First-principles data

Task: estimate the rev-vdW-DF2 result for an ordered monolayer of the carboxylic acid C13H26O2 (R-COOH → RCOO* + H*, R = dodecyl, H* on a surface anion) on adsorbate-free monoclinic WO₃(001) surface (3.69 molecules per nm², 2 per cell) (remark: this kind of calculation missed its lab check; such tilts were far too large; protons moved, so the layer isn't quite the equation's product).
Answer: average chain tilt angle with respect to the surface normal 49 deg

Q: What does rev-vdW-DF2 give for an ordered monolayer of the amine C10H6F17N (R-NH2 → RNH2*, R = 1H,1H,2H,2H-perfluorodecyl) on clean TiO₂ anatase (101) (3.45 molecules per nm², 2 per cell) (remark: this kind of calculation missed its lab check; such tilts were far too large)?
A: The average chain tilt angle with respect to the surface normal is 31.5 deg.

Q: What does rev-vdW-DF2 give for an ordered monolayer of the amine C12H27N (R-NH2 → RNH2*, R = dodecyl) on pristine TiN(100) (4.48 molecules per nm², 2 per cell) (remark: this kind of calculation missed its lab check; such tilts were far too large)?
A: The average chain tilt angle with respect to the surface normal is 37.5 deg.

Task: estimate the rev-vdW-DF2 result for an ordered monolayer of the phosphonic acid C12H24F3O3P (R-PO(OH)2 → RPO3H* + ½ H2, R = 12,12,12-trifluorododecyl) on pristine W(110) (4.04 molecules per nm², 2 per cell) (remark: this kind of calculation missed its lab check; such tilts were far too large).
Answer: average chain tilt angle with respect to the surface normal 41.5 deg

Task: estimate the rev-vdW-DF2 result for an ordered monolayer of the carboxylic acid C13H26O2 (R-COOH → RCOO* + H*, R = dodecyl, H* on a surface anion) on bare (0001)-oriented α-Al₂O₃ substrate (3.41 molecules per nm², 2 per cell) (remark: this kind of calculation missed its lab check; such tilts were far too large).
Answer: average chain tilt angle with respect to the surface normal 53 deg

Task: estimate the rev-vdW-DF2 result for an ordered monolayer of the carboxylic acid C12H24O2 (R-COOH → RCOO* + ½ H2, R = undecyl) on pristine Cu(100) (4.51 molecules per nm², 2 per cell) (remark: this kind of calculation missed its lab check; such tilts were far too large).
Answer: average chain tilt angle with respect to the surface normal 35.5 deg

Q: What does rev-vdW-DF2 give for an ordered monolayer of the thiol C18H38S (R-SH → RS* + H*, R = octadecyl, H* on a surface anion) on adsorbate-free monoclinic HfO₂(-111) surface (4.58 molecules per nm², 2 per cell) (remark: this kind of calculation missed its lab check; such tilts were far too large; protons moved, so the layer isn't quite the equation's product)?
A: The average chain tilt angle with respect to the surface normal is 41 deg.

Task: estimate the rev-vdW-DF2 result for an ordered monolayer of the carboxylic acid C13H10O2 (R-COOH → RCOO* + ½ H2, R = biphenyl-4-yl) on pristine Mo(110) (4.09 molecules per nm², 2 per cell) (remark: this kind of calculation missed its lab check; such tilts were far too large; a carboxylate has bent over, and binds through its carbon too).
Answer: average chain tilt angle with respect to the surface normal 31 deg